DFT results

formula, space group, system, theory, result
Sr23MgNi24O72, P1, no spin, r2SCAN+U, calculated E_g 1.83 eV
(101) Nb3B3C surface, No. 63, -, r²SCAN, work function Φ 4.06 eV
Fe2Al2Se5, No. 8, -, r2SCAN+U+rVV10, volume per atom 22.4 Å³ per atom
KAlTe2, No. 15, -, r2SCAN+rVV10, ΔH_f -0.94 eV/atom
GeAsSe, No. 52, -, r2SCAN+rVV10, Se vacancy formation energy E_vac at the surface 1.65 eV
(0001) Sr5Ta4O15 surface, No. 165, -, r²SCAN, surface energy σ 0.83 J m-2
(110) MgPt7 surface, No. 225, -, r²SCAN, work function Φ 5.03 eV
Ba4Ta2O9, No. 189, -, HSE06, magnetization M 0.00 μ_B/atom
MgGa2Se4, I-4, "neutral Se vacancy, Se-rich", r²SCAN, formation energy E_f 2.89 eV
BaPtTeO6, P312, (0001) surface, r²SCAN, surface energy σ 0.89 J m-2
NiGeTeO6, P-31c, -, HSE06, largest local moment 1.77 μB; μ_0M_s 0.00 T; energy change from FM to the most stable non-FM ordering -5 meV per magnetic atom
Cd4SeS3, P-43m, (110) surface, r²SCAN, surface energy σ 0.43 J m-2